crystal  symmetry  method  remark  energy above hull (E_hull) [meV atom⁻¹]  ρ [g cm⁻³]
BaPr2ZnS5  I4/mcm  r²SCAN  4f levels left out  5  4.96